Calculated properties

WP (space group P-6m2, No. 187), neutral P monovacancy (V_P), 36-atom cell / DFT (PBE) / average outward displacement of the defect's nearest neighbors: -0.010 Å / greatest distance moved by any host atom: 0.059 Å
GeSi2N4 (space group I-42d), neutral N vacancy, 28-atom cell / DFT (PBE) / average outward displacement of the defect's nearest neighbors: -0.062 Å / greatest distance moved by any host atom: 0.108 Å